| formula | symmetry | method | remark | energy of mixing ΔE_mix (reference states: KZnF₃ and KMgF₃, both in space group Pm-3m) [meV atom⁻¹] |
|---|---|---|---|---|
| cubic K₂MgZnF₆ | No. 225 | WC | doubtful: it includes the strain energy of another functional's geometry | 1.576 |